Simulation summary

## TaPt3(010) surface (Pmmn)
r2SCAN results
work function Φ: 5.11 eV

## Mg2Be3(PO4)3(OH)·6H2O (P6_3)
r2SCAN results
magnetic moment per atom: 0.00 μ_B/atom

## Ca2VWO6(10-1) surface (P2_1/c)
r²SCAN+U results
surface energy γ: 1.45 J m⁻²

## Li2Ni2Ga2Si(10-14) surface (R-3m), NM calculation
PBEsol results
surface energy γ: 0.98 J m⁻²